Calculated properties

Within r²SCAN+rVV10, a C atom (bonded to 2 H and 2 C) of intact adsorbed Si(nPr)Cl3 on bare W(110) (coverage 0.88 per nm²) (remark: at best metastable, as a reacted form is lower) is found to have a shortest bond length C-H of 1.09 Å, a longest bond length C-H of 1.10 Å, a shortest bond length C-C of 1.52 Å, a longest bond length C-C of 1.53 Å and a height above the adsorbate-free surface's top heavy atom of 3.9 Å.

Within r²SCAN+rVV10, a C atom (in C9H17N2Zr; bonded to 3 H and N; one of 4 alike) of reacted ZrCp(NMe2)3 (split into C9H17N2Zr (on Si and Ti) and C2H6N (on Ti)) on clean C54-TiSi₂(001) (areal coverage of 0.64 per square nanometer) (remark: the thin slab distorts; the surface is metastable, as it has a lower form; other products may be lower) is found to have a shortest bond length C-H of 1.09 Å, a longest bond length C-H of 1.10 Å, a bond length C-N of 1.48 Å and a height above the adsorbate-free surface's top heavy atom of 2.9 Å.